Calculated properties

r2SCAN+rVV10 predicts that a surface Al atom (bonded to 3 O, and to O of the adsorbate; 0.3 Å above the adsorbate-free surface's top heavy atom) beside intact adsorbed iPrOH on clean α-Al2O3(0001) (coverage = 0.73/nm2) has a shortest Al–O bond length of 1.71 angstrom, a maximum Al–O bond length of 1.72 angstrom and a substrate–adsorbate bond distance d(Al–O) of 1.89 angstrom.